DFT results

Cu4SeO [P-43m]; BLYP; Γ-point frequency of the computational cell's topmost phonon branch: 550.3 1/cm
W4MoC5 [P-6m2]; GGA-PBEsol; C33: 969.4 GPa; C44: 311.4 GPa; Hill-averaged Poisson ratio: 0.210; longitudinal acoustic velocity (polycrystalline average): 7.390 km s⁻¹; transverse wave speed cT in a polycrystalline solid: 4.480 km s⁻¹; Debye temperature from elastic constants: 678.3 K
BaFe2C2 [I4/mmm], (001) biaxial strain, ε = +1.5%; LDA; DOS near EF (about ±0.2 eV): 0.550 states/eV per atom; average in-plane stress (tensile positive): 5.461 GPa
Ba2ZnH6 [P-3m1], (0001) biaxial strain, ε = +1.2%; DSH; calculated lowest direct band-gap energy E_dir: 3.354 eV
Co2FePb [Fm-3m]; HSE06; V/N: 14.4 Å³ per atom
CsCaTlF4 [I4mm]; GGA-PBEsol; electron band mass: 0.76 mₑ
Cs3CuF6 [P-1], at 6 GPa; PBEsol+DMFT; maximum dynamically screened moment of a d shell in the paramagnetic state: 1.794 μB; largest equal-time local magnetic moment of any d shell: 1.842 μB
Pb6HgSTe6 [R3m]; r²SCAN; V/N: 32.6 Å³ per atom